Simulation summary

transition-state theory on rev-vdW-DF2//r2SCAN+rVV10 run on bare Ru(0001), reaction [C2H3O2]* + Ta(NMe2)5 → NMe2* + [C2H3O2]Ta(NMe2)4* (Ta(NMe2)5 = pentakis(dimethylamido)tantalum) at a full inhibitor layer of acetic acid (bound by AcOH → C2H3O2* + ½ H2; 7.6 per nm²), less one molecule per cell,, 1.57 nm² cell, gas at 10 Pa (remark: not checked against measurements; from a constrained structure, not a true saddle; the final products' energy is unknown; with estimated vibrations) finished: log10 of the net rate per site in s⁻¹ at 150 °C, ignoring competing reactions = -43.1, log10 of the net rate per site in s⁻¹ at 250 °C, ignoring competing reactions = -36.2, log10 of the net rate per site in s⁻¹ at 350 °C, ignoring competing reactions = -31.4
HSE06 run on HfZrO4 (P21), N on O's site, an ordered alloy, on the 2a site with 2 Zr + 1 Hf + 1 O neighbours at a mean 2.21 Å, with the pure elements as reservoirs (remark: not checked against measurements) finished: E_form (E_F at midgap) = 4.70 eV, most stable charge state with the Fermi level at midgap = -1 e, formation energy (charge +4, Fermi level at VBM) = -0.96 eV, formation energy (charge +3, Fermi level at VBM) = -0.01 eV, formation energy (charge +2, Fermi level at VBM) = 1.71 eV, formation energy (charge +1, Fermi level at VBM) = 3.46 eV
r2SCAN ΔSCF on r2SCAN+rVV10 geometries run on α-cristobalite SiO2(101) slab with single (Q3) silanols at a coverage of 4.9 nm⁻², N atom (in C4H11NSi; bonded to 2 C and Si; accepting an H bond from O) of the adsorbed product of the step O-SiH2(NEt2)* + H → O-SiH(NEt2)* + H2 (earlier: SiH2(NEt2)2 binds at O-H and loses NEt2 as HNEt2), surface concentration Γ = 0.61 nm⁻² (remark: its lab check passed, but had no case like this; the product may have lower forms) finished: N 1s core ionization energy (relative to the vacuum level of the surface with no adsorbate, calibrated using one experimental peak) = 404.34 eV
RPBE//PBE0-D3(BJ) run on gas-phase reaction AlH2(CH3O) → AlH(CH3O) + H (remark: not checked against measurements) finished: Δ_rH(298 K) = 321.7 kJ mol⁻¹
transition-state theory on HSE06-D3(BJ)//r2SCAN+rVV10 run on non-crystalline Al2O3 with 7.2 surface OH groups per square nanometer, reaction [C2H5O]* + MoF6 → F* + [C2H5O]MoF5 at a full inhibitor layer of ethanol (bound by EtOH + OH* → C2H5O* + H2O; 5.4 per nm²), less one molecule per cell,, cell footprint 1.11 nm², gas pressure set to 10 Pa (remark: not checked against measurements; from a constrained structure, not a true saddle; one patch of a glass that a learned potential made; the slab has a lower form; with estimated vibrations) finished: log10 of the net rate per site in s⁻¹ at 250 °C, ignoring competing reactions = 0.3, log10 of the net rate per site in s⁻¹ at 400 °C, ignoring competing reactions = 0.0, log10 of the net rate per site in s⁻¹ at 550 °C, ignoring competing reactions = -0.2
transition-state theory on r2SCAN+rVV10 run on amorphous Ga2O3, one He atom (remark: not checked against measurements; a learned potential made the glass; uncertain by an order of magnitude or more; a real film may be far more permeable) finished: base-10 logarithm of the dilute-gas permeability P in mol/(m s Pa) at 25 °C, median across 5 cells = -37.7, base-10 logarithm of the dilute-gas permeability P in mol/(m s Pa) at 200 °C, median across 5 cells = -28.7, base-10 logarithm of the dilute-gas permeability P in mol/(m s Pa) at 400 °C, median across 5 cells = -24.2
HSE06 (relaxed in HSE06) run on F_O defect in a-In-Ga-Zn-O with a cation ratio of In:Ga:Zn = 2:1:2, where the host O had bonds of 1.82 Å to Ga and 2.17, 2.27 and 2.31 Å to In, Fermi level at the bottom of the conduction band, with respect to 1/2 F2 and 1/2 O2 (remark: a learned potential made the glass; not checked against measurements; one site in one model) finished: formation energy of the defect in the +1 charge state = -0.56 eV
one-shot HSE06 on r2SCAN+rVV10 orbitals and geometries run on free-standing SnO2 in the rutile structure (P42/mnm, (101) slab, thickness = 6 cation layers), 2 F in place of one O, substitution density 1 per 27 Å² on each surface (remark: not checked against measurements) finished: surface formation energy (mean of both faces, relative to the crystal and free HF and H2O at 0 K) = 0.62 J/m², energy relative to the bulk rutile (P42/mnm) phase and free HF and H2O at 0 K = 174.2 meV per cation, ΔE_rxn per O exchanged for 2 F (clean-slab reference, HF consumed, H2O formed, negative if favored) = -1.738 eV, ionisation potential shift relative to the clean slab (measured from the bulk valence band maximum, averaged over the two faces) = 1.32 eV
PBEsol run on Ce-doped tetragonal HfO2 (P42/nmc) with 6.25% of the cation sites substituted, on a (111) polar-phase template at -2% epitaxial strain, in its own energetically favored orientation, one Hf30Ce2O64 quasirandom configuration (remark: not checked against measurements; the tetragonal cell is distorted, and is tetragonal only on average) finished: shortest lattice parameter of the pseudocubic cell = 5.126 Å, median of the three pseudocubic lattice parameters = 5.133 Å, long-axis lattice parameter of the pseudocubic cell = 5.276 Å
ωB97M-V/SMD//B3LYP-D4 with no outer waters and a literature proton hydration energy run on aqueous equilibrium [Hf(OH)2(H2O)6]²⁺ + Cl⁻ + H⁺ ⇌ [HfCl(OH)(H2O)6]²⁺ + H2O (remark: not checked against measurements, and ωB97M-V/SMD's mean absolute error on binding constants is 8.1 log units) finished: log_10 K (25 °C) = 5.0, standard Gibbs free energy of reaction at 25 °C = -28.5 kJ mol⁻¹
ωB97M-V//ωB97X-D3(BJ) run on cleavage of the BHI–H bond in gas-phase BH2I (remark: not checked against measurements) finished: bond dissociation energy at 0 K = 4.47 eV
transition-state theory on rev-vdW-DF2//r2SCAN+rVV10 run on bare (001) face of TiSi2 in the C54 structure (Strukturbericht notation), reaction C4H10O3P* → C4H10O2P* + O* at a full inhibitor layer of butylphosphonic acid (bound by BuPO3H2 → PC4H10O3* + H*; 3.8 per nm²), 1.57 nm² of surface per supercell (remark: r2SCAN+rVV10 missed its lab check on layers' densities and losses; a higher saddle may lie on the way; the slab has a lower form) finished: Arrhenius activation energy in the forward direction at 250 °C = 1.46 eV, log10 of the forward reaction rate constant in s⁻¹, T = 250 °C = -0.8, log10 of the site-normalised forward rate (s⁻¹) at 250 °C, reverse step neglected = -0.8
ωB97M-V/SMD//B3LYP-D4 with no outer waters run on aqueous conversion of [YF3(H2O)4] (capped octahedral, singlet) to [YF3(H2O)3] (octahedral, singlet), mass-balanced with liquid-phase water (remark: not checked against measurements) finished: standard Gibbs free energy change at 25 °C = -2.0 kJ mol⁻¹
HSE06 on r2SCAN geometries run on amorphous oxide with a metal composition of In:Ga:Zn = 3:1:2, In atom (bonded to 5 O; 3.28 Å from the defect) at interstitial H (charge -1; as H on metal; nearest metals Zn at 1.6 Å, Zn at 1.7 Å, Ga at 3.1 Å, In at 3.3 Å and In at 3.3 Å) (remark: such values missed their lab check, which had only other elements; a learned potential made the glass; usually not the lowest form at this charge) finished: ¹¹⁵In quadrupolar coupling constant C_Q = -439 MHz
CCSD(T)//ωB97X-D3(BJ) run on cleavage of the TiBr2–Cl bond in gas-phase TiClBr2 (remark: not checked against measurements) finished: bond dissociation energy at 0 K = 4.50 eV
scalar-relativistic r2SCAN run on an isolated pair of neutral Ar and Sb atoms, lowest electronic state found, the interaction energy over the bare nuclei's repulsion (remark: not checked against measurements) finished: screening function φ(0.6 Å) = 0.0443, screening function φ(0.7 Å) = 0.0308, screening function φ(0.8 Å) = 0.0219, screening function φ(0.9 Å) = 0.0162, screening function φ(1 Å) = 0.0122, screening function φ(1.1 Å) = 0.00927